Simulation summary

Formula; System; Method; Remark; log10(r_net / s⁻¹) per site at 150 °C, competing reactions neglected; log10(r_net / s⁻¹) per site at 250 °C, competing reactions neglected; log10(r_net / s⁻¹) per site at 350 °C, competing reactions neglected
clean copper (111) surface; "reaction [C2H4S2]H* + HfCl4 → [C2H4S2]HfCl3* + HCl at a full inhibitor layer of 1,2-ethanedithiol (bound by ethanedithiol → C2H5S2* + ½ H2; 6.1 per nm²), less one molecule per cell,, at a gas pressure of 10 Pa, in a 1.48 nm² simulation cell"; transition-state theory on r2SCAN+rVV10; "not checked against measurements; from a constrained structure, not a true saddle; the products lie above the transition state; the reference layer relaxed to a lower form; the separated products may be too high; with estimated vibrations"; -1.9; 0.0; 0.3